Simulation summary

Cu20Fe2O13 (C2) was studied in r2SCAN+U, where its formation energy per atom equals -0.70 eV/atom.

Mn2As (dimanganese arsenide) (P4/nmm) was studied in r²SCAN, where its μ₀M (noncollinearity allowed) equals 0.00 T and its ΔE = E(FM) − E(lowest order, noncollinear included) equals 136 meV per magnetic atom.

Within r²SCAN, V4SiC3 (P63/mmc) is found to have a density of 5.52 g/cm3, a decomposition energy (negative if stable) of 66 meV/atom, an atomisation energy per atom of 6.34 eV/atom and a DOS at the Fermi level of 0.71 per eV per atom.

BeTiN2 (P3m1) was studied in r²SCAN, where its density equals 3.99 g/cm3, its decomposition energy (negative if stable) equals 73 meV/atom and its atomisation energy per atom equals 5.94 eV/atom.